Simulation summary

amorphous Al2O3 with 7.2 OH per nm², Mo(C6H6)2 adsorbed, 1.11 nm² cell
functional: optB88-vdW//r2SCAN+rVV10
remark: not checked against measurements; a structure isn't fully relaxed; one patch of a glass that a learned potential made; the slab has a lower form
energy change on adsorption of the intact molecule (negative if bound): -1.04 eV

a-SiO₂ with a surface OH coverage of 4.1 per nm², bis(ethylbenzene)molybdenum adsorbed on a full inhibitor layer of butylphosphonic acid (bound by BuPO3H2 + OH* → PC4H10O3* + H2O; 3.4 per nm²), less one molecule per cell,, surface cell area 1.45 nm²
functional: HSE06-D3(BJ)//r2SCAN+rVV10
remark: not checked against measurements; a better pose may have been missed; one patch of a glass that a learned potential made; the slab has a lower form
energy change on adsorption of the intact molecule (negative if bound): -0.83 eV

clean tungsten (110) surface, methoxo(methyl)bis(methylcyclopentadienyl)hafnium adsorbed on a full inhibitor layer of ethanol (bound by EtOH → C2H5O* + ½ H2; 6.7 per nm²), less one molecule per cell,, surface cell area 1.48 nm²
functional: r2SCAN+rVV10
remark: not checked against measurements; the reference layer relaxed to a lower form
energy change on adsorption of the intact molecule (negative if bound): -0.72 eV

amorphous Si₃N₄ with 4.3×10¹⁴ cm⁻² NH₂ and 4.3×10¹⁴ cm⁻² NH, tricarbonyl(1,3-cyclohexadiene)ruthenium adsorbed on a full inhibitor layer of acetic acid (bound by AcOH + NH2* → C2H3O2* + NH3; 4.3 per nm²), less one molecule per cell,, surface cell area 1.16 nm²
functional: r2SCAN+rVV10
remark: not checked against measurements; one patch of a glass that a learned potential made; the slab has a lower form
energy change on adsorption of the intact molecule (negative if bound): -0.80 eV